orthorhombic ordered Na$_{0.75}$Li$_{0.25}$O (space group Amm2, #38) by MACE-MPA-0 (machine-learned potential) -> average volume per atom 14.1 Å³ per atom